Calculated properties

At the G0W0 from r2SCAN (with r2SCAN's spin-orbit coupling added) level, LuMg$_{2}$TaN$_{4}$ (space group P2/c) shows a computed lowest direct G₀W₀ quasiparticle gap including SOC of 1.79 eV and a computed minimum direct gap minus fundamental gap from G0W0 with spin-orbit coupling of 0.00 eV. At the G0W0 from r2SCAN (with r2SCAN's spin-orbit coupling added) level, TlSe-type thallium monosulfide shows a computed lowest direct G₀W₀ quasiparticle gap including SOC of 1.57 eV and a computed minimum direct gap minus fundamental gap from G0W0 with spin-orbit coupling of 0.25 eV. According to G0W0 from r2SCAN (with r2SCAN's spin-orbit coupling added), NaTl$_{2}$AlF$_{6}$ (space group Fm-3m) has a computed lowest direct G₀W₀ quasiparticle gap including SOC of 7.24 eV and a computed minimum direct gap minus fundamental gap from G0W0 with spin-orbit coupling of 0.00 eV.